First-principles data

Task: estimate the HSE06 hybrid DFT result for Ag₆RbCsTe₄ [C2/m].
Answer: average distance from Rb to its 6 nearest neighbors 3.883 angstrom and average distance from Cs to its 6 nearest neighbors 3.952 angstrom

Q: What does r2SCAN meta-GGA give for Tl₃Rb₂KI₆ [C2/m]?
A: The average distance from Rb to its 6 nearest neighbors is 3.658 angstrom and the average distance from K to its 6 nearest neighbors is 3.572 angstrom.